Crystal  Case  Method  Remark  Absolute IR intensity A per cell (E-field perpendicular to the surface) [km/mol]
α-cristobalite SiO2(101) surface with 4.9 single silanol groups per nm²  band of the antisymmetric Si-C stretch of CH3 bonded to Si (mixed with the motion of the slab's own bonds; rock of CH3 bonded to Si; 2 modes per cell) at the reacting site before the step O-SiMe3* + SiCl4 → O-SiCl3* + SiMe3Cl (earlier: SiMe3(NMe2) binds at O-H and loses NMe2 as HNMe2), cell area 1.6 nm²  DFT (PBEsol)  not checked against measurements; less sure, as it couples to atoms that were held  0.1